When Al₂Cu₂Co (I4/mmm) is calculated with PBEsol, the magnetic moment is 0.31 μ_B/atom. When Pb₄Cs₄I₃Cl₉ (Pm) (+2% biaxial strain in the (100) plane) is calculated with HSE06, the theoretical Eg^dir is 3.539 eV and the directionally averaged hole effective mass (harmonic mean) is 1.738 m_0.